First-principles data

Sc₃Ni₂PdSn₃ [#189] / DFT (r2SCAN) / K0 114 GPa
half-Heusler HfRhSb [F-43m] / DFT (r2SCAN) / K0 155 GPa
Rb₂Li₂SiO₄ [#2] / DFT (r2SCAN) / K0 52 GPa
Ni₃Sn₂ [#62] / DFT (r2SCAN) / K0 147 GPa
Dy₃NiAlS₇ [#173] / DFT (r2SCAN) / K0 70 GPa
Pt₅B₂ [#15] / DFT (r2SCAN) / K0 241 GPa
Y₂ZrAg [#123] / DFT (r2SCAN) / K0 64 GPa
TlEuMo₂O₈ [#60] / DFT (r2SCAN) / K0 38 GPa
La₂In₃Ge₂ [#12] / DFT (r2SCAN) / K0 61 GPa
Ca₂Ir₃PtGe₄ [#115] / DFT (r2SCAN) / K0 144 GPa
Mg₂Ag₃Zn₂ [#12] / DFT (r2SCAN) / K0 80 GPa
MnPt₅P [#123] / DFT (r2SCAN) / K0 227 GPa
CaMnFeSi₂ [#119] / DFT (r2SCAN) / K0 85 GPa
MnNi₉Si₂ [#123] / DFT (r2SCAN) / K0 218 GPa
Y₂RuZn₁₆ [#160] / DFT (r2SCAN) / K0 99 GPa
α-aluminum phosphate / DFT (r2SCAN) / K0 33 GPa [lab value: bulk modulus = 36 GPa (berlinite, single crystal, isothermal, K' assumed 4, diamond anvil cell XRD)]